Calculated properties

We ran rev-vdW-DF2 on the band of the umbrella of SnH3 bonded to Si (one mode per cell) at the reacting site after the step SnH4(g) → SnH3* + H* (at two bonded surface atoms (bare Si and bare Si)) on otherwise H-terminated Si(110) (lateral cell size 1.3 nm²) (remark: the product may have lower forms) and found that its harmonic wavenumber is 640 cm-1. When the band of the Si-O stretch of O bonded to Al and Si (mixed with the Al-O stretch of O bonded to Al and Si; one mode per cell) at the reacting site before the step Al-O-H* + Hf(NMe2)4 → Al-O-Hf(NMe2)3* + HNMe2 (earlier: AlMe3 monomer binds at O-H and loses Me as CH4, then H2O replaces the grafted group's Me with OH, releasing CH4 (twice)) on (101) surface of α-cristobalite SiO2 with 4.9 Q³ silanols/nm² (lateral cell size 1.6 nm²) is calculated with PBEsol (remark: such values missed their lab check in r2SCAN+rVV10), the harmonic wavenumber is 1095 cm-1. When the band of the antisymmetric C-H stretch of CH3 bonded to Si (the higher in wavenumber of 2 such; 2 modes per cell) at the reacting site after the step SiMe3(NMe2) → SiMe3* + NMe2* on pristine β-Si3N4(0001) (lateral cell size 1.5 nm²) is calculated with rev-vdW-DF2 (remark: such values missed their lab check in r2SCAN+rVV10; the product may have lower forms), the harmonic wavenumber (intensity-weighted mean) is 3104 cm-1.